DFT results

Q: What does PBE give for α-Ti (space group No. 194)?
A: The density of states N(E) averaged over approximately EF ± 0.2 eV is 1.043 states/eV per atom, the average Fermi velocity is 2.636 10⁵ m/s, the Voigt–Reuss–Hill shear modulus is 35.50 GPa, the Young's modulus (Voigt–Reuss–Hill average) is 96.50 GPa, the elastic stiffness c11 is 154.1 GPa and the elastic stiffness c12 is 104.4 GPa.
Experimentally, it has a shear modulus of 45 GPa (298 K, annealed), a Young's modulus of 116 GPa (hcp), a C11 of 162.4 GPa (α, hexagonal close-packed, single crystal, 298 K, adiabatic) and a C12 of 92 GPa (hcp, single crystal, 298 K).